Computed values

Within r²SCAN0, Rb3ReO4 [#44] (+2.4% uniaxial strain along [001], other dimensions held) is found to have a calculated bandgap of 4.04 eV.